Computed values

We ran r²SCAN+rVV10 on ferric oxychloride in Pmmn, no. 59 and found that its largest site-resolved magnetic moment is 3.73 μB, its Js is 0.00 T and its energy advantage of parallel spin alignment over the best alternative arrangement is -183 meV per magnetic atom.
We ran r²SCAN+rVV10 on LaInS₂ in R3̄m, no. 166 and found that its average volume per atom is 29 Å3/atom.
We ran r²SCAN on RbNaThF₆ in P3̄, no. 147 and found that its calculated direct gap Eg^dir is 7.50 eV.
We ran r²SCAN+U on KNaCo2O4 in I-4 and found that its Js is 0.00 T.
When ordered BaCd₀.₈Zn₁.₂O₃ in C2/m, no. 12 is calculated with LDA, the calculated VBM–CBM gap is 1.1 eV.
When Co₂TaSn in Fm3̄m, no. 225 is calculated with r²SCAN, the crystallographic density Dx is 11.93 g/cm^3, the cohesive energy per atom is 5.27 eV/atom and the electronic DOS g(EF) is 0.249 per eV per atom.
When CaSbO₂I in Cmcm, no. 63 is calculated with DD-r²SCANH with spin-orbit coupling, the DD-r²SCANH direct–fundamental gap difference Eg,dir − Eg is 0.50 eV.
We ran PBEsol on Ag on H on InP(110) and found that its log₁₀(midgap DOS) is 13.81 per eV and cm² and its work of separation per unit area is 0.747 J/m².
When a Co₂Ni₃Al₄(010) slab in C2/m, no. 12 is calculated with learned potential, on a structure that it relaxed and DFT didn't, the machine-learning force field (MLFF) adsorption energy ΔE_ads of H at a geometry relaxed only with the MLFF is -0.51 eV, the CH₃ adsorption energy from a machine learning potential (structure relaxed with that potential, not DFT) is 0.60 eV and the adsorption energy difference (H minus CH₃) from a machine-learning interatomic potential at its own optimized geometry without DFT reoptimization is -1.11 eV.
We ran PBE on the O-bridged dimer of F-terminated Si (left) and NH₂-terminated Si(NH) (right) and found that its strain and steric energy is 0.56 eV per dimer.
When KBiIr₂O₆ in R3̄, no. 148 is calculated with r²SCAN, the magnetic moment is 0.0 Bohr magnetons per atom.
We ran golden rule with model ε(q) on k·p from HSE with spin-orbit coupling, exact exchange interpolated by composition on AlIn₃Sb₄ strained by +1.4% and found that its base-10 logarithm of the direct electron Auger coefficient is -29.03 cm⁶/s and its log₁₀ Cp (direct Auger) is -29.34 cm⁶/s.